Calculated properties

PBEsol0 gives Zn2SeTe (space group I-42d) a volume of 24.9 Å³/atom.
PBEsol gives tetragonal SrRhGa3 (space group No. 107) a volume of 19.8 Å³/atom.
PET-OMat-S (machine-learned potential) gives KAlSeS (space group C2) a volume of 29.8 Å³/atom.
r²SCAN predicts that monoclinic ordered Ba0.5Ca1.5LaNbO6 (space group No. 6) has a volume of 14.8 Å³/atom.